We ran PBEsol on the (11-20) surface of Sc2In (P63/mmc) (5.0 Å film) and found that its WF is 3.6 eV.

We ran HSE06@PBE on ordered Sn0.5Ge0.5O2 (100) (I-4m2) (3.9 Å film) and found that its calculated band gap E_g is 4.0 eV.

We ran PBEsol on TaOs2Al (Fm-3m) and found that its calculated band gap E_g is 0.0 eV.

We ran PBEsol on silver replacing lithium (site 1 of 2) in Li6CuAl (P-6m2) (8.33% Ag) and found that its DOS near E_F (about ±0.4 eV) is 0.364 states/eV per atom.

We ran PBE on AuGaAl (110) (F-43m) (8.6 Å film) and found that its surface energy is 0.9 J m-2.

We ran PBEsol on a neutral Cu-on-Al antisite in PtCuAl4 (I422) (24-atom cell, from the pure elements) and found that its E_f is 0.8 eV.

When α-Sn (001) (5.0 Å film, hydrogen-capped) is calculated with revPBE, the E_vac − E_CBM is 3.8 eV.

When F substituting for O in cubic Ag2O (Pn-3m) (1 in 8) is calculated with r2SCAN (remark: doubtful), the ΔE_sub is -0.3 eV.

We ran PBE on a neutral sulfur-on-tellurium antisite defect (next to 3 Sb) in a sheet of GeSb2S2Te2 (28-atom cell) and found that its thickness excluding van der Waals radii is 10.35 angstrom, its average outward relaxation of the first-neighbor shell around the defect is -0.041 angstrom and its maximum host-atom displacement is 0.128 angstrom.

When CoNiPd2 (Pmm2) is calculated with PBEsol, the calculated band gap E_g is 0.0 eV.

We ran r2SCAN on a neutral nitrogen monovacancy (site 2 of 4) in Sc2InN3 (P-3m1) (36-atom cell, from the pure elements) (remark: doubtful: it includes the strain energy of another functional's geometry) and found that its E_f is 2.1 eV.

When the (11-20) surface of Li4AuCuSb2 (R3m) (11.3 Å film) is calculated with PBEsol, the mean nearest-neighbour (NN) spacing is 2.625 angstrom, the height difference between the highest and lowest nuclei in the film is 9.767 angstrom and the minimum distance between any two atoms is 2.461 angstrom.

When Al substituting for Ga in D019 Fe3Ga (P63/mmc) (1 in 6) is calculated with PBEsol, the ΔE_sub is -0.1 eV.

We ran rSCAN on sulfur replacing chlorine in orthorhombic CaCl2 (Pnnm) (25% S) and found that its calculated max. energy gap near E_F is 3.214 eV and its calculated HOMO-LUMO energy gap ΔE_HL is 1.188 eV. Measurements on undoped CaCl2 (Pnnm) find a band gap of 10.5 eV (single crystal, XPS and quantum yield).

We ran PBEsol on the (10-10) surface of MnNbAs2 (P-3m1) (9.3 Å film) and found that its net magnetization is 0.9 μ_B/atom.

We ran HSE06@PBE on GaAl4P4As (010) (Cm) (3.9 Å film) and found that its calculated band gap E_g is 2.9 eV.